Ti2FeAl3 (P63/mmc), (10-10) surface, 4.4 Å film by r²SCAN (remark: doubtful: it includes the strain energy of another functional's geometry) → surface energy per unit area 1.7 J m-2
Ba2PtCuSb2 (P-6m2), neutral missing copper atom (v(Cu)), 24-atom cell by HSE06 → average DOS within approximately ±0.4 eV of the Fermi level 0.361 states/eV per atom
Zr6CoSn2 (P-62m), scandium substituting for zirconium (Sc(Zr)) (13-fold site), 1 in 18 by HSE06 (remark: doubtful: it includes the strain energy of another functional's geometry) → substitution energy E_sub 0.0 eV
ordered Ga1.5Al0.5NP(11-20) surface (R3m), 8.8 Å film by PBEsol → EA 4.6 eV
Pb6S2Te3Se (C2) by HSE06 → density ρ 7.885 g/cm³, ⟨dNN⟩ 3.040 Å, unit-cell parameter a 7.707 Å, b 13.34 Å, unit cell dimension c 7.714 Å, β (conventional cell) 110.0 °
LiZrRhPb (F-43m), (110) surface, 9.2 Å film by HISS+SOC → calculated energy gap 0.3 eV
ScPd5Ag2, slab model of the (100) surface, about 8 Å thick ({110} on the underlying tetragonal axes), with Zn for the outermost Ag by r²SCAN → work function Φ 4.4 eV
Y5NiAu4 (P4/mmm), (110) surface, 9.9 Å film by PBEsol → surface energy per unit area 1.1 J m-2
SnGe10Si (Cm) by MS-B86bl → calculated energy gap between occupied and unoccupied states 0.000 eV
La4Zr3O12 (R-3) by r²SCAN → calculated largest eigenvalue gap in the neighborhood of the Fermi level 4.519 eV, calculated energy gap between occupied and unoccupied states 4.519 eV
Pb3Cd5S6Te2 (Cm), P substituting for S (site 2 of 6), 1 in 12 by EV93 → calculated largest eigenvalue gap in the neighborhood of the Fermi level 1.251 eV, calculated energy gap between occupied and unoccupied states 0.000 eV
LaRhSn(10-10) surface (P-62m), 19.3 Å film by r²SCAN → work function Φ 2.7 eV
Ni2Si3 (P6_3/mmc), cobalt substituting for nickel (Co(Ni)), 1 in 12 by PBEsol → substitution energy E_sub -0.1 eV
ordered Cd0.25Hg0.25Zn0.5Te0.5Se0.5 (Pm) by LDA → formation energy from the elements -0.4 eV atom⁻¹
LiGaSi2O6 (C2/c), Ge substituting for Si, 1 in 8 by r²SCAN (remark: doubtful: the cell isn't fully relaxed) → substitution energy E_sub 3.8 eV
Ba2InTe4(0 0 1) surface (P2_1/m), 9.3 Å film by HISS → average DOS within approximately ±0.2 eV of the Fermi level 0.059 states/eV per atom